Formula  Space group  Case  Method  Volume [Å³/atom]
Pb2Sn2Se3Te  Amm2  -  r2SCAN+rVV10  28.6
BaMg2LaFe  P4/mmm  (001) biaxial strain, ε = +2%  r²SCAN  29.3